- Al₄Ni₂HfY (space group #38), Al_Ni⁰ (next to 6 Al and 3 Hf), 32-atom supercell, referenced to the pure elements: r2SCAN formation energy E_f 1.78 eV
- LaY3As4 (space group Cmmm), neutral Y vacancy (site 1 of 2), 48-atom cell: r2SCAN mean outward displacement of first-shell atoms from the defect site 0.035 Å, maximum displacement of a host atom from its unrelaxed position 0.070 Å
- Zn₄HgS₂Te₃ (space group #8), Hg_Zn⁰ (site 2 of 4), supercell of 30 atoms: HSE06 theoretical widest DOS gap near the Fermi level EF 1.176 eV, theoretical E_gap (HOMO-LUMO) 1.176 eV
- chalcopyrite zinc tin arsenide, Cd_Sn, 1 out of 10: optB88-vdW theoretical E_gap (HOMO-LUMO) 0.000 eV
- Y₅CS₅ (space group #12): r2SCAN+SOC ΔHf -2.13 eV/atom
- MoZr₂Hf₂C₅ (space group #160): r2SCAN+D3(BJ)-ATM near-Fermi-level density of states (DOS, window half-width ≈ 0.4 eV) 0.214 states/eV per atom
- lanthanum copper oxytelluride (LaCuOTe) (space group #129), Va_O⁰, supercell of 32 atoms: GW (G0W0@PBEsol) theoretical widest DOS gap near the Fermi level EF 1.545 eV, theoretical E_gap (HOMO-LUMO) 1.545 eV; vs observed: undoped LaCuOTe (P4/nmm): band gap 2.31 eV (298 K, bulk)
- VTi₂O₆ (space group #136): r2SCAN maximum spin magnetic moment on a single atom 0.846 μB
- Zn₃MgSeTe₃ (010) surface (space group #8), film thickness 4.3 Å: HISS theoretical band-gap energy 3.89 eV
- La3MnGaSe7 (space group P63), Cl substituting for Se (site 2 of 3), 1 in 28: HSE06 (remark: not the ground state) ΔE_sub 0.73 eV
- Ti5Ge3 (space group Fmmm), neutral H interstitial, 32-atom cell, Ti-rich: r2SCAN formation energy E_f -1.10 eV
- Pt₂Fe (110) surface (space group #139), film thickness 9.6 Å: HSEsol near-Fermi-level density of states (DOS, window half-width ≈ 0.2 eV) 0.348 states/eV per atom, spin polarization P close to the Fermi level -22.14 %, maximum spin magnetic moment on a single atom 3.705 μB